Computed values

| Crystal | Space group | System | Functional | Remark | CBM effective mass [m_0] |
|---|---|---|---|---|---|
| ZrSnS4 | P2/m | - | r2SCAN+rVV10 | doubtful: the gap is so narrow that the bands may be inverted | 0.42 |
| CdCl2 | R-3m | atomically thin sheet, 3L | PBE+D3(BJ) | - | 0.39 |
| InAlO3 | C2/m | - | PBEsol | - | 0.29 |
| ordered WSe1.5S0.5 | Cm | - | GLLB-SC | doubtful | 0.47 |
| WSTe | R3m | atomically thin sheet, layer count 1 | PBE+D3(BJ) | - | 0.62 |
| rhombohedral LiNbO3 | R3c | - | PBEsol | doubtful: the result may have an error that comes from the set-up or the analysis | 1.43 |
| Bi2ZnS4 | I-42d | - | PBE | doubtful | 0.39 |
| ferroelectric LiTaO3 | R3c | - | PBE | doubtful | 1.00 |